Compound	System	Functional	Shortest bond length from Hg to the ligand's O [Å]	Longest bond length from Hg to the ligand's O [Å]	Shortest bond length from Hg to water [Å]	Longest bond length from Hg to water [Å]
[Hg(NO3)2(H2O)4](aq)	distorted octahedral, singlet, ligand bound by 2 O; ligand, in any protonation state: nitrate	B3LYP-D4/C-PCM with no outer waters	2.454	2.479	2.382	2.420